Calculated properties

- WMoS4 in Pm, monoclinic: r2SCAN+rVV10 mean atomic volume 18.1 Å³/atom
- KMn5O10 in I4/m, tetragonal: r2SCAN+U (remark: the magnetic order is undecided) maximum local moment m_max 3.24 μB, net magnetization 0.27 T, ferromagnetic stabilization energy relative to the lowest competing magnetic order -11 meV per magnetic atom
- defect chalcopyrite cadmium indium selenide in I-4, tetragonal: G0W0@r2SCAN (with r2SCAN's spin-orbit coupling added) calculated spin-orbit-corrected G0W0 minimum direct gap 2.00 eV, calculated minimum direct gap minus fundamental gap from G0W0 with spin-orbit coupling 0.00 eV
- Li6LaGe2 in P-3m1, trigonal: r2SCAN+rVV10 (remark: the magnetic order is undecided) magnetic moment 0.05 Bohr magnetons per atom
- VOs8 in I4/mmm, tetragonal: DFT-r2SCAN magnetic moment 0.00 Bohr magnetons per atom
- Mg2P3O6F7 in R32, rhombohedral: DFT-PBE mass per unit volume 1.40 g/cm^3, energy relative to competing phases -20 meV atom⁻¹, energy of cohesion 4.91 eV per atom
- Rb4OBr2 in I4/mmm, tetragonal, temperature: 300, carriers: electrons, doping: 19: strained cells' stresses (r2SCAN+rVV10) P-wave modulus M as provided to AMSET 27 GPa
- Yb2AsI in R-3m, rhombohedral: DFT-r2SCAN bulk modulus B0 35 GPa
- RbBe3O2N in Amm2, orthorhombic: DFT-HSE06 calculated min. direct gap 2.43 eV
- Ce2Ir4Si3P in P4mm, tetragonal: DFT-PBE shear modulus 106.6 GPa, Young's modulus 265 GPa
- URuAl in P-62m: DFT-r2SCAN mean atomic volume 18.4 Å³/atom
- Pb2Bi2O4Te in I41/amd, tetragonal: r2SCAN+rVV10 mean atomic volume 24.0 Å³/atom